Computed values

Compound, Space group, Case, Functional, Calculated smallest direct gap [eV]
trigonal sodium lithium fluoride Na2LiF3, "P-3m1, #164", "(0001) in-plane biaxial strain of +2%, no out-of-plane cell relaxation", r2SCAN meta-GGA, 7.230
trigonal ordered GaSe0.25S0.75, "P3m1, #156", "(0001) biaxial strain, ε = +1%", r2SCAN+D3(BJ), 1.714